Simulation summary

Q: What does r2SCAN+rVV10 give for tetragonal Fe1 Ga2 Mn1 Ru4 [No. 123]?
A: The D(E) averaged from about 0.4 eV below to about 0.4 eV above EF is 0.599 states/eV per atom and the maximum local spin moment is 3.030 μB.

Q: What does SOGGA11 give for orthorhombic Ga2 Y1 Zn2 [No. 69]?
A: The mean atomic volume is 19.5 A^3/atom.